Simulation summary

crystal	space group	method	mean linear thermal expansion coefficient at 300 K from r2SCAN [×10⁻⁶ K⁻¹]	average linear thermal expansion coefficient from 300 to 1000 K calculated with r2SCAN [×10⁻⁶ K⁻¹]	thermodynamic Gruneisen parameter γ_th at T = 300 K from the r2SCAN meta-GGA	r2SCAN thermal pressure coefficient at 300 K [MPa/K]
Sc2Pt2O7	Fd-3m, no. 227	r2SCAN, quasi-harmonic to first order	7.3	8.8	1.75	4.83
Co2CaSi2	I4/mmm, no. 139	r2SCAN, quasi-harmonic to first order	9.9	10.9	1.38	3.36